hybrid DFT (HSE06) gives tetragonal SrIr2SiGe in I4mm a compression modulus of 116 GPa.

bond-order (force field) gives rhombohedral Cd3Zn5Te8 in R3m a compression modulus of 44 GPa.

DFT (PBEsol) predicts that orthorhombic VFeNi4 in Cmmm (with the lattice vectors of VFePd4) (remark: doubtful) has a compression modulus of 37 GPa.

SevenNet-0 (machine-learned potential) predicts that triclinic Li2ZnSiTe4 in P1 has a compression modulus of 17 GPa.

DFT (r2SCAN) gives Rb2CaMgSb2 in P-4m2 (on the lattice of Rb2CaMgBi2) a compression modulus of 16 GPa.

DFT (PBEsol) predicts that CsNaLiSb in P21/m has a compression modulus of 12 GPa.

EAM (force field) gives Fe2CoNi8 in C2/m a compression modulus of 166 GPa.

DFT (r2SCAN) gives SrCu2GeSb2 in P-3m1 (on the lattice of SrCu2SnSb2) a compression modulus of 44 GPa.

DFT (PBEsol) gives orthorhombic La2NiSn in Pnma a compression modulus of 57 GPa.

DFT (PBEsol) predicts that double perovskite Cs2NaBiBr6 has a compression modulus of 17 GPa.

PET-MAD-S 1.6 (machine-learned potential) predicts that CsRbMg2Bi2 in P4mm has a compression modulus of 19 GPa.

hybrid DFT (HSE06) predicts that tetragonal LiPtPd2 in P4/mmm has a compression modulus of 145 GPa.

SevenNet-0+D3(BJ) (machine-learned potential) gives triclinic ScAl3P4S12Se4 in P1 a compression modulus of 27 GPa.

PET-OMat-S (machine-learned potential) predicts that orthorhombic ScGaGe in Cmcm (with the lattice vectors of ScSiGe) has a compression modulus of 90 GPa.

r2SCAN+D3(BJ) gives CS2 in Pa-3 a compression modulus of 7 GPa.

DFT (r2SCAN) predicts that SrLi2Ag in Cmcm has a compression modulus of 21 GPa.

DFT (PBEsol) predicts that tetragonal HfRhIn5 in P4/mmm has a compression modulus of 95 GPa.

MACE-MPA-0 (machine-learned potential) predicts that orthorhombic TiNb6In in Amm2 has a compression modulus of 157 GPa.

MACE-MPA-0 (machine-learned potential) predicts that orthorhombic Mo4Al3 in Fmmm has a compression modulus of 210 GPa.

Stillinger-Weber (force field) predicts that Zn3HgSe4 in Pmm2 has a compression modulus of 63 GPa.

PET-OMat-S (machine-learned potential) predicts that tetragonal Co2NiCu in P4mm has a compression modulus of 175 GPa.

MACE-MPA-0+D3(BJ) (machine-learned potential) gives Lu3NbO7 in Pnma a compression modulus of 148 GPa.

GAM gives SnSi5 in R32 a compression modulus of 81 GPa.

SevenNet-l3i5 (machine-learned potential) predicts that orthorhombic Re5In in Cmmm has a compression modulus of 265 GPa.

N12 predicts that hexagonal BaHSeBr in P6_3mc has a compression modulus of 15 GPa.

hybrid DFT (HSE06) predicts that hexagonal TiCrIr6 in P-6m2 has a compression modulus of 358 GPa.

PET-OMAD-S (machine-learned potential) predicts that BaYLiTe3 in Cmcm has a compression modulus of 35 GPa.

PET-OMat-S+D3(BJ) (machine-learned potential) gives rhombohedral Ti3PtS8 in R-3m a compression modulus of 34 GPa.

DFT (PBEsol) gives Ba4SO3 in P-43m a compression modulus of 47 GPa.

DFT (r2SCAN) predicts that monoclinic PbGe3SSe3 in Cm (remark: doubtful: it relaxed to a cell whose proportions differ from the given one's by over 8%) has a compression modulus of 33 GPa.

PET-OMat-S (machine-learned potential) predicts that trigonal Cr2NbWN4 in P3m1 has a compression modulus of 226 GPa.

PET-OMat-S (machine-learned potential) predicts that cubic Sc3TlC in Pm-3m has a compression modulus of 94 GPa.